Computed values

Formula  Symmetry  Case  Method  Enthalpy difference with respect to the P42/mnm structure [meV per atom]
CSe₂  No. 64  at 2 gigapascals  RPA@r2SCAN  -28.95